Calculated properties

a-InGaZnO₄ cooled at a rate of 3 × 10¹² K/s, In atom (neighbours O at 2.09, 2.14, 2.19, 2.22, 2.36 and 2.52 Å; nearest metal Ga at 3.25 Å), defect-free, quenched sample 4; HSE06 ΔSCF on r2SCAN geometries (remark: not checked against measurements; a learned potential made the glass); In 3d chemical shift in binding energy, referenced to the average of all In sites in the defect-free film: 0.15 eV
amorphous In-Zn oxide (In:Zn = 1:3), metal with a share of the trapped electrons at an O vacancy (charge 0); r2SCAN ΔSCF (remark: not checked against measurements; a learned potential made the glass; most sites may ionize in a larger cell; some sites include a lasting rearrangement of the glass); mean shift in In 3d core-electron binding energy (ΔCEBE) across 14 sites where the atom is indium, measured from that element's average in the defect-free film: -0.33 eV; In 3d XPS binding-energy shift from the element's average in the defect-free film (lowest of 14 sites occupied by In): -0.59 eV; In 3d BE shift vs. the defect-free film's In mean (highest of 14 sites occupied by In): 0.09 eV; 1-standard-deviation spread of the In 3d XPS chemical shift over the 14 sites at which that atom is indium: 0.22 eV; mean shift in In 3d core-electron binding energy (ΔCEBE) across the 10 sites whose first coordination shell is 4 O, measured from the In average in the defect-free film: -0.28 eV; mean shift in In 3d core-electron binding energy (ΔCEBE) across the 3 sites whose first coordination shell is 5 O, measured from the In average in the defect-free film: -0.48 eV
amorphous InGaO_x (In/Ga = 3/1), In atom (with a share of the trapped electrons; neighbours O at 2.07, 2.09 and 2.20 Å; nearest metal In at 2.71 Å; 3.1 Å from the defect) at an O vacancy holding one H (charge -1; as H on metal; the missing O was bonded to 3 In and 1 Ga; nearest metals In at 2.0 Å, Ga at 2.1 Å, In at 2.5 Å, In at 3.3 Å and In at 3.6 Å); r2SCAN ΔSCF (remark: not checked against measurements; a learned potential made the glass; it may ionize in a larger cell; metals trap two of the electrons, and in HSE06 such forms are almost never as stable as charge +1; includes a lasting rearrangement of the glass; without the cell's charged background, about 0.2 eV higher per unit of positive charge); In 3d chemical shift in binding energy, referenced to the average of all In sites in the defect-free film: -0.71 eV
amorphous In-Ga-Zn-O (In:Ga:Zn = 3:1:2), In atom (neighbours O at 2.13, 2.17, 2.17, 2.17, 2.22 and 2.27 Å; nearest metal Zn at 2.91 Å), defect-free, quenched sample 2; LAK ΔSCF on r2SCAN geometries (remark: not checked against measurements; a learned potential made the glass); In 3d chemical shift in binding energy, referenced to the average of all In sites in the defect-free film: -0.24 eV
glassy In₂O₃, In atom (with a share of the trapped electrons; neighbours O at 2.08, 2.09, 2.27 and 2.31 Å; nearest metal In at 2.83 Å; 2.79 Å from the defect) at interstitial H (charge -1; as a hydroxyl; nearest metals In at 2.6 Å, In at 2.7 Å, In at 2.8 Å, In at 2.8 Å and In at 3.1 Å); r2SCAN ΔSCF (remark: not checked against measurements; a learned potential made the glass; it may ionize in a larger cell; metals trap two of the electrons, and in HSE06 such forms are almost never as stable as charge +1; includes a lasting rearrangement of the glass; without the cell's charged background, about 0.2 eV higher per unit of positive charge); In 3d chemical shift in binding energy, referenced to the average of all In sites in the defect-free film: -0.26 eV
amorphous InZnO_x (In/Zn = 1/1), In atom (with a share of the trapped electrons; neighbours O at 2.21, 2.22, 2.24, 2.40 and 2.46 Å; nearest metal Zn at 3.02 Å; 2.93 Å from the defect) at interstitial H (charge -1; as a hydroxyl; nearest metals In at 2.6 Å, Zn at 2.6 Å, In at 2.6 Å, Zn at 2.7 Å and In at 2.9 Å); HSE06 ΔSCF on r2SCAN geometries (remark: not checked against measurements; a learned potential made the glass; it may ionize in a larger cell; metals trap two of the electrons, and in HSE06 such forms are almost never as stable as charge +1; without the cell's charged background, about 0.2 eV higher per unit of positive charge); In 3d chemical shift in binding energy, referenced to the average of all In sites in the defect-free film: -0.31 eV
amorphous In-Ga-Zn-O (In:Ga:Zn = 5:1:3), In atom (with a share of the trapped electrons; neighbours O at 2.26, 2.32, 2.47 and 2.51 Å; nearest metal Ga at 3.12 Å; 3.08 Å from the defect) at interstitial H (charge -1; as a hydroxyl; nearest metals Zn at 2.4 Å, In at 2.5 Å, In at 2.6 Å, In at 2.9 Å and In at 3.1 Å); HSE06 ΔSCF on r2SCAN geometries (remark: not checked against measurements; a learned potential made the glass; it may ionize in a larger cell; metals trap two of the electrons, and in HSE06 such forms are almost never as stable as charge +1; includes a lasting rearrangement of the glass; without the cell's charged background, about 0.2 eV higher per unit of positive charge); In 3d chemical shift in binding energy, referenced to the average of all In sites in the defect-free film: -0.57 eV
amorphous InGaO_x (In/Ga = 1/1), In atom (with a share of the trapped electrons; neighbours O at 2.08, 2.14, 2.17 and 2.50 Å; nearest metal Ga at 2.55 Å; 2.19 Å from the defect) at an O vacancy (charge 0; the missing O was bonded to 1 In and 2 Ga; nearest metals Ga at 1.6 Å, In at 2.2 Å, Ga at 3.1 Å, Ga at 3.7 Å and In at 3.8 Å); HSE06 ΔSCF on r2SCAN geometries (remark: not checked against measurements; a learned potential made the glass); In 3d chemical shift in binding energy, referenced to the average of all In sites in the defect-free film: -0.56 eV
amorphous InZnO_x (In/Zn = 2/1), nearest metal to an H on metal at interstitial H (charge -1); HSE06 ΔSCF on r2SCAN geometries (remark: not checked against measurements; a learned potential made the glass; without the cell's charged background, about 0.2 eV higher per unit of positive charge; some sites aren't minima in HSE06; most sites probably have a lower form); mean shift in In 3d core-electron binding energy (ΔCEBE) across 4 sites where the atom is indium, measured from that element's average in the defect-free film: 0.00 eV; In 3d XPS binding-energy shift from the element's average in the defect-free film (lowest of 4 sites occupied by In): -0.18 eV; In 3d BE shift vs. the defect-free film's In mean (highest of 4 sites occupied by In): 0.28 eV
amorphous In-Ga-Zn-O (In:Ga:Zn = 3:1:1), In atom (with a share of the trapped electrons; neighbours O at 2.06, 2.27, 2.27 and 2.65 Å; nearest metal Ga at 2.91 Å; 3.59 Å from the defect) at interstitial H (charge -1; as a hydroxyl; nearest metals Ga at 2.4 Å, Zn at 2.7 Å, Ga at 2.8 Å, Zn at 2.8 Å and Zn at 3.0 Å); r2SCAN ΔSCF (remark: not checked against measurements; a learned potential made the glass; it may ionize in a larger cell; metals trap two of the electrons, and in HSE06 such forms are almost never as stable as charge +1; includes a lasting rearrangement of the glass; without the cell's charged background, about 0.2 eV higher per unit of positive charge); In 3d chemical shift in binding energy, referenced to the average of all In sites in the defect-free film: -0.79 eV
amorphous In-Ga-Zn-O (In:Ga:Zn = 2:1:1), In atom (with a share of the trapped electrons; neighbours O at 2.16, 2.21, 2.22 and 2.34 Å; nearest metal In at 2.83 Å; 3.59 Å from the defect) at interstitial H (charge -1; as a hydroxyl; nearest metals Zn at 2.3 Å, In at 2.6 Å, In at 2.7 Å, In at 3.0 Å and In at 3.0 Å); HSE06 ΔSCF on r2SCAN geometries (remark: not checked against measurements; a learned potential made the glass; it may ionize in a larger cell; metals trap two of the electrons, and in HSE06 such forms are almost never as stable as charge +1; without the cell's charged background, about 0.2 eV higher per unit of positive charge); In 3d chemical shift in binding energy, referenced to the average of all In sites in the defect-free film: -0.74 eV